When BaLa2O4 (Pnma) is calculated with r²SCAN, quasi-harmonic to first order, the αV/3 at 300 K (r2SCAN) is 12.5 ppm/K, the mean linear CTE (300–1000 K, r2SCAN) is 13.2 ppm/K, the average Grüneisen parameter at 300 K (r2SCAN) is 1.52 and the (∂P/∂T)_V at 300 K (r2SCAN) is 3.11 MPa/K.
We ran r2SCAN on La4Bi2O9 (P1) and found that its lattice thermal conductivity κa at 300 K from r2SCAN BTE calculations is 1.31 W/m-K, its lattice thermal conductivity along the b axis at 300 K (BTE, r2SCAN) is 1.44 W/m-K, its lattice thermal conductivity along the c axis at 300 K (BTE, r2SCAN) is 1.13 W/m-K, its phonon mean free path at which the normalized cumulative κL reaches 0.5 (BTE with r2SCAN, T = 300 K) is 21.5 nm, its average lattice thermal conductivity κL at 300 K without isotope scattering (Boltzmann transport equation, r2SCAN) is 1.29 W/m-K and its τ_4ph⁻¹/τ_tot⁻¹ for heat-carrying modes (r2SCAN-BTE, T = 300 K) is 16.4 %.